DFT results

## calcite-type GaBO3 [R-3c]
DD-r²SCANH with spin-orbit coupling results
energy by which the lowest direct gap exceeds the band gap with the DD-r2SCANH functional: 0.00 eV

## B1 indium nitride
perturbation theory (r²SCAN) results
high-frequency dielectric constant used as input to AMSET: 8.9

## Th$_2$C$_2$Te [C2/c]
r2SCAN meta-GGA results
formation energy per atom: -0.92 eV/atom

## LuPtAl [P$\bar{6}$2m]
r2SCAN meta-GGA results
mass density: 11.72 g cm⁻³
decomposition energy (negative if stable): 32 meV/atom
cohesive energy: 5.75 eV/atom
density of states at the Fermi level: 0.53 per eV per atom

## MgHfN$_2$ [I4$_1$/amd]
DD-r²SCANH with spin-orbit coupling results
energy by which the lowest direct gap exceeds the band gap with the DD-r2SCANH functional: 0.00 eV

## Ag$_2$BeSnS$_4$ [I$\bar{4}$2m]
r2SCAN meta-GGA results
mass density: 4.63 g cm⁻³
decomposition energy (negative if stable): 36 meV/atom
cohesive energy: 3.57 eV/atom

## wurtz-stannite Cu$_2$CdSiS$_4$
phonons at Γ and the response to a field (r²SCAN) results
static relative permittivity supplied to AMSET: 9.2
effective POP energy: 30 meV

## SrGa$_2$Sb$_2$O$_7$ [R32]
HSE06 hybrid DFT results
remark: without LO-TO splitting
top zone-centre optical mode: 893 1/cm

## Ag$_3$Cu$_3$P$_2$S$_8$ [P1]
r²SCANh, of the electrons alone, at long wavelengths results
birefringence Δn: 0.071
refractive index n: 2.584

## CoRu$_7$ [P$\bar{6}$m2]
r²SCAN, from the optical spectrum results
Drude plasma energy ħω_p: 4.98 eV

## GaAlBr$_4$ [Pnna]
a calculation of effective masses (r²SCAN on HSE06's structure, without spin-orbit coupling) results
splitting between the spin-up and spin-down conduction band minima: 0.00 eV
CB to CB+1 separation ΔE at the CBM k-point: 0.04 eV
minimum VB1–VB2 splitting over states near the VBM: 0.00 eV
lowest hole effective mass in any crystal direction: 6.64 m0
effective hole mass m$_h$* along the direction of largest mass: 13.21 m0
absolute VBM offset between spin channels: 0.00 eV

## SrGe2 [Pnma]
TASK results
calculated direct–fundamental bandgap difference (TASK): 0.23 eV